Computed values

compound	symmetry	system	theory	remark	result
Na2Pd3O4	Immm	-	HSE06 hybrid DFT	-	calculated energy gap 1.97 eV
BiTiNbO6	P1	-	HSE06 hybrid DFT	-	cell volume per atom 13.4 Å³ per atom
C15 YIr2	-	slab: large	r2SCAN meta-GGA	−3.31 eV and −3.41 eV on other faces	r2SCAN Ead(CO) -3.11 eV
LiEu2Al	P4/mmm	-	r2SCAN+rVV10	-	cell volume per atom 29.1 Å³ per atom
Cu2CdGeS4	I-42m	-	derived from HSE06, and from the study of doping limits (r2SCAN+rVV10, against HSE06's band edges)	-	doping-limit window width 0.89 eV
monoclinic NbTe2	C2/m	-	r2SCAN+D4	-	K0 38 GPa
Mn3Fe2Si3	P63/mcm	(10-10) surface	r2SCAN meta-GGA	-	surface energy 2.05 J/m^2
ScZrN2 (110)	P4/mmm	-	r2SCAN meta-GGA	-	surface energy 1.50 J/m^2
beta-zinc oxalate	-	-	r2SCAN meta-GGA	-	modulus of rigidity 35 GPa; modulus of elasticity in tension 87 GPa
Nb7Ga24Bi	P4/mmm	isolated Bi impurity	r2SCAN meta-GGA	with the Bi on Ga	impurity solution enthalpy 2.65 eV; enthalpy of solution of the dopant at saturation 2.65 eV; solute misfit volume ΔV 13.6 Å3; vacancy–solute binding energy Eb 1.05 eV
Eu2VO4	I4/mmm	(101) surface	r2SCAN meta-GGA	-	surface energy 1.30 J/m^2
Gd3NCl6	P-1	-	PBEsol, at the ground state's structure	-	estimated depth of the Ce³⁺ 5d level below the conduction band edge 0.70 eV